gaseous SiCl2(NH2Me)
functional: PBE0-D3(BJ)
Si-Cl distance (centre to ligand): 2.150 Å
Si-N distance (centre to ligand): 2.017 Å
intrinsic atomic orbital charge on the central Si: 0.49 e
Bader charge on the central Si: 1.52 e

cubic yttrium dodecaboride in Fm-3m, geometry optimized at the r²SCAN level
functional: DFT-PBEsol
mean Fermi velocity: 10.4 ×10⁵ m/s

H2S adsorbed on bare tetragonal SrTiO3(001), SrO-ended, coverage 0.83 per nm², intact
functional: r2SCAN+rVV10
remark: the real surface's reconstruction is left out; at best metastable, as a reacted form is lower in r2SCAN+rVV10
deformation energy of the surface: 0.02 eV
deformation energy of the adsorbate: 0.01 eV
interaction energy of the deformed adsorbate and surface: -0.50 eV
nonlocal dispersion term of the adsorption energy: -0.14 eV
zero-point energy change on adsorption: 0.07 eV
highest harmonic wavenumber of the adsorbate: 2722 cm-1

subsurface interstitial P under the Si-terminated MnP-type RhSi(011) surface, axes b < a < c, 1.3 P atoms/nm², most stable site 2.15 to 4.3 Å deep
functional: RPBE on rescaled rev-vdW-DF2 geometries
remark: the same calculation in rev-vdW-DF2 missed its lab check on pure metals; a whole plane shifted sideways, so it may depend on the slab's size; metastable, as a structure with a displaced host atom lies lower
absorption energy (P taken from gaseous PH3 minus 3/2 H2, negative if exothermic): 2.42 eV
energy relative to P on the surface: 3.00 eV